We ran HISS+SOC on Ga3In3P4Sb2 (P3m1, #156) (remark: doubtful: the gap is so narrow that the bands may be crossed or inverted) and found that its calculated lowest direct bandgap is 0.027 eV.

We ran r²SCAN+D3(BJ) on Rb2TiBr6 (Fm-3m) and found that its mean electronic dielectric constant ε_∞ is 3.900, its long-wavelength index of refraction (isotropic average) is 1.975 and its refractive index difference n_e − n_o is 0.000.

We ran HSE06 on CuIrTa (Cmcm, #63) and found that its K_0 is 241 GPa.

We ran PBEsol on FeMn5 (P-62m, #189) and found that its formation energy per atom is -0.05 eV/atom.

We ran r2SCAN on SrIn2S2Se2 (Cccm) (remark: without LO-TO splitting) and found that its maximum zone-center phonon frequency (no LO-TO splitting) is 344 cm-1.

We ran MACE-MPA-0 (machine-learned potential) on CuAgAsO4 (I-4, #82) (remark: without LO-TO splitting) and found that its maximum zone-center phonon frequency (no LO-TO splitting) is 701 cm-1.

We ran HSE06 on YScPdCu (Amm2) (remark: doubtful: it includes the strain energy of another functional's geometry) and found that its formation energy per atom is -0.63 eV/atom.

We ran HSE06 on In3HgBa (I-4m2, #119) (remark: without LO-TO splitting) and found that its maximum zone-center phonon frequency (no LO-TO splitting) is 154 cm-1.

When ZnSc2Zr3 (P4/mmm, #123) is calculated with vdW-DF3-opt2, the N(E) within ~0.2 eV of E_F is 1.143 states/eV per atom.

When ZrSc2Se4 (Cmmm, #65) is calculated with MS1, the N(E) within ~0.2 eV of E_F is 0.508 states/eV per atom.

When YIn3Sc4Te4 (I4mm) is calculated with TM, the volume is 26.7 Å³ per atom.

When MgCdSnS3 (P3m1) is calculated with PBEsol, the Debye temperature derived from elastic moduli is 321.9 K.